DFT results

When the (1 1 0) face of bcc tungsten (slab thickness = 6.7 Å) is calculated with DFT (r2SCAN), the work function Φ is 4.88 eV. Experimentally, it has a work function of 5.3 eV (single crystal, (110) face, Richardson work function, from slope of Richardson plot, thermionic emission).
When a (10-10) film of LiAuSn (roughly 8 angstroms thick) is calculated with DFT (PBE), the work function Φ is 4.53 eV.
When the (1 1 0) face of PdNiGe2 (space group Pmm2, no. 25) (slab thickness = 9.7 Å) is calculated with DFT (PBE), the work function Φ is 4.62 eV.
When the (1 0 0) face of LaIrGe3 (space group I4mm, no. 107) (slab thickness = 4.5 Å) is calculated with revPBE, the work function Φ is 4.00 eV.